DFT results

* GaAl7N8 (No. 8), Ba atom occupying an Al lattice site (Ba_{Al}), chemically ordered alloy, 2a site, 4 N neighbors, mean bond length 1.90 Å: DD-RSH-CAM shortest Ba–N bond length, q = 0 2.36 Å, off-centre displacement of the Ba atom at charge 0 0.18 Å, shortest Ba–N bond length, q = -1 2.39 Å, off-centre displacement of the Ba atom at charge -1 0.12 Å